Computed values

Formula & Functional & Remark & Result \\
\hline
MoSi$_{2}$(110) [I4/mmm] deposited on NaYS$_{2}$(10$\bar{1}$4) [R$\bar{3}$m], fit 2 & r²SCAN+rVV10 & this method failed a lab check: work of separation & work of separation 1.10 J m-2 \\
Ag(111) [Fm$\bar{3}$m] deposited on Mg$_{2}$Ge(111) [Fm$\bar{3}$m] & r²SCAN+rVV10 & - & minimum distance across the interface d$_{min}$ 2.61 angstrom; interfacial dipole 1.44 eV \\